First-principles data

r²SCAN run on W4Mo5 (space group I4/mmm) finished: Im ε_inter at ħω = 0.5 eV = 25, Im ε_inter at ħω = 0.75 eV = 25, Im ε_inter at ħω = 1 eV = 22, Im ε_inter at ħω = 1.25 eV = 18, Im ε_inter at ħω = 1.5 eV = 20, Im ε_inter at ħω = 2 eV = 29
r2SCAN+U+rVV10 run on tetragonal RuCuO4 (space group #88) finished: Im ε_inter at ħω = 3 eV = 7.0, Im ε_inter at ħω = 5 eV = 4.0
r²SCAN run on hexagonal Ru6UP4 (space group #187) finished: Im ε_inter at ħω = 0.5 eV = 44, Im ε_inter at ħω = 0.75 eV = 34, Im ε_inter at ħω = 1 eV = 34, Im ε_inter at ħω = 1.25 eV = 36, Im ε_inter at ħω = 1.5 eV = 29, Im ε_inter at ħω = 2 eV = 24
r²SCAN run on hexagonal Ga3Y (space group #194) finished: Im ε_inter at ħω = 0.5 eV = 62, Im ε_inter at ħω = 0.75 eV = 32, Im ε_inter at ħω = 1 eV = 35, Im ε_inter at ħω = 1.25 eV = 42, Im ε_inter at ħω = 1.5 eV = 46, Im ε_inter at ħω = 2 eV = 39